First-principles data

YNi2Al5 (Immm) | r2SCAN | average volume per atom: 16.1 Å^3/atom
VFeCoRh (I4̄m2) | r2SCAN | average volume per atom: 12.6 Å^3/atom